Computed values

sodium antimony disulfide (NaSbS2) (R-3m)
functional: r²SCAN+rVV10
effective mass of electrons: 0.29 m_0